{"compound": "2H delafossite CuAlO2", "system": "rhodium dopant on a copper site, 12.5% Rh-doped", "method": "DFT (r2SCAN)", "calculated widest gap near the Fermi level [eV]": 1.198, "calculated gap between filled and empty levels [eV]": 0.000}
{"compound": "Cu2InAlO4", "space_group": "C2/m", "method": "hybrid DFT (HSE06)", "calculated widest gap near the Fermi level [eV]": 2.321, "calculated gap between filled and empty levels [eV]": 2.321}